First-principles data

## Fd-3m Si(100) on I4mm Pb2ZrTiO6(100) [perovskite (110)]
r²SCAN+rVV10 results
interfacial work of separation: 1.37 J/m²
interface dipole (ID): 1.97 eV

## I4/mmm Pt2Si(101) on Fd-3m Ge(111)
r²SCAN+rVV10 results
remark: this method failed a lab check: work of separation
interfacial work of separation: 2.67 J/m²

## film of R-3m Ca2AsI (10-11) on C2/c CaAl4O7 (11-1)
r²SCAN+rVV10 results
interfacial work of separation: 1.10 J/m²
interface dipole (ID): -1.10 eV

## Pmmn Ag3Sn(100) on Fm-3m YB12(111)
r²SCAN+rVV10 results
interfacial work of separation: 1.63 J/m²
contact potential across the interface: -0.68 eV

## film of F-43m AlSb (100) on F-43m GaSb (100), coincidence cell 2
r²SCAN+rVV10 results
interfacial work of separation: 1.89 J/m²
interfacial dipole step Δ_dip: 0.06 eV

## film of Pm-3m HfRu (110) on Im-3 IrSb3 (110)
r²SCAN+rVV10 results
remark: this method failed a lab check: work of separation
interfacial work of separation: 2.83 J/m²

## film of P42/mmc PtS (101) on P41212 SiO2 (001)
r²SCAN+rVV10 results
interfacial work of separation: 0.65 J/m²
interface dipole (ID): 0.14 eV

## R-3 CaPdF6(01-12) on P3121 GeO2(10-10)
r²SCAN+rVV10 results
interfacial work of separation: 0.30 J/m²
shortest nearest-neighbour distance across the interface: 1.88 angstrom
interface dipole (ID): 0.08 eV

## film of P63/mmc AuSn (10-11) on Pnma Pt2Ge3 (100)
r²SCAN+rVV10 results
interfacial work of separation: 1.89 J/m²
contact potential across the interface: 0.05 eV

## film of C2/m Ni3Sn4 (100) on P21 AsS2 (100)
r²SCAN+rVV10 results
remark: this method failed a lab check: work of separation
interfacial work of separation: 1.35 J/m²

## film of P63/mmc Ho (10-10) on P43212 SiO2 (101)
r²SCAN+rVV10 results
remark: this method failed a lab check: work of separation
interfacial work of separation: 2.57 J/m²

## I41md NbAs(001) on Fm-3m PbSe(100)
r²SCAN+rVV10 results
remark: this method failed a lab check: work of separation
interfacial work of separation: 0.63 J/m²